Compound	Space group	Case	Functional	Remark	Result
MoReSe4	Pmmn	sheet, 2 layers	MS-PBEl	-	average DOS within approximately ±0.2 eV of the Fermi level 0.466 states/eV per atom
tetragonal Ba3O2(110) surface	I41md, #109	t_film = 8.2 Å	TM	-	average DOS within approximately ±0.2 eV of the Fermi level 0.597 states/eV per atom
cubic Sc2CoGa(110) surface	Fm-3m, #225	t_film = 4.5 Å	HSE06 hybrid DFT	not the ground state	average DOS within approximately ±0.2 eV of the Fermi level 0.383 states/eV per atom; spin polarisation near the Fermi level -60.94 %; maximum site-projected spin moment 1.535 μ_B
WC-type tantalum(III) nitride(11-20) surface	-	t_film = 5.9 Å	r2SCAN+rVV10	-	average DOS within approximately ±0.2 eV of the Fermi level 0.540 states/eV per atom
monoclinic Ni3Cu(010) surface	C2/m, #12	t_film = 3.7 Å	DFT (PBEsol)	-	average DOS within approximately ±0.2 eV of the Fermi level 1.400 states/eV per atom; spin polarisation near the Fermi level -70.32 %; maximum site-projected spin moment 0.742 μ_B
monoclinic Sc6CN2	C2/m, #12	-	DFT (PBEsol)	-	average DOS within approximately ±0.2 eV of the Fermi level 0.654 states/eV per atom; G_Hill 60.37 GPa; isotropic Young's modulus in the Voigt–Reuss–Hill (VRH) scheme 150.8 GPa; isotropic Poisson ratio (VRH) 0.249; polycrystalline longitudinal elastic wave velocity v_l 7.117 km/s; isotropic aggregate V_S 4.115 km/s
Ti2PdSi2	P4/mbm	(100) surface, 12.4 Å film	MS-B86bl	-	average DOS within approximately ±0.2 eV of the Fermi level 0.658 states/eV per atom
tetragonal SrZn2AlSi(100) surface	I4mm, #107	t_film = 10.6 Å	r2SCAN+D3(BJ)	-	average DOS within approximately ±0.2 eV of the Fermi level 0.281 states/eV per atom
Ta4Cr	I4/m	(100) surface, 3.6 Å film	rev-vdW-DF2+SOC	-	average DOS within approximately ±0.2 eV of the Fermi level 1.060 states/eV per atom; maximum site-projected spin moment 3.370 μ_B; largest orbital moment magnitude on any atom 0.090 μ_B
monoclinic VPt4Pd2(110) surface	C2/m, #12	t_film = 3.5 Å	HSE06 hybrid DFT	-	average DOS within approximately ±0.2 eV of the Fermi level 0.375 states/eV per atom
monoclinic Hf2Ni3Cu4(001) surface	C2/m, #12	t_film = 18.1 Å	vdW-DF-C09	-	average DOS within approximately ±0.2 eV of the Fermi level 0.512 states/eV per atom
hexagonal tin monoarsenide	P63/mmc, #194	-	HISS	-	average DOS within approximately ±0.2 eV of the Fermi level 0.196 states/eV per atom; average band velocity magnitude at E_F 13.05 10⁵ m/s